Calculated properties

[r²SCAN+rVV10] C2 Hf3 N1 (P-3m1): modulus of rigidity = 206 GPa, Young's modulus E = 488 GPa
[r²SCAN] Nb2BN (Cmcm): modulus of rigidity = 187 GPa, Young's modulus E = 465 GPa
[r²SCAN+rVV10] 1T-titanium ditelluride (P-3m1): crystal elongation from the Wulff construction = 1, flatness of the equilibrium crystal habit = 2.99, Wulff area fraction of the main facet family = 53 %, average surface energy of the equilibrium crystal shape = 0.37 J m-2, 5 nm particle formation energy = -0.732 eV/atom, sphericity (Wulff construction) = 0.77
[HSE] Cu2SnTe3 (Imm2): calculated band gap E_g = 0.10 eV
[r²SCAN] CuAl2-type iron distannide: formation energy per atom = 0.12 eV/atom
[r²SCAN] barium hexafluorostannate (R-3): formation energy per atom = -3.37 eV/atom
[r²SCAN] ordered Mg1.5Cd0.5Au (P-3m1): bulk modulus = 76 GPa
[HSE06+D3] zinc-blende ZnS (F-43m): magnetic moment per atom = 0.00 μ_B/atom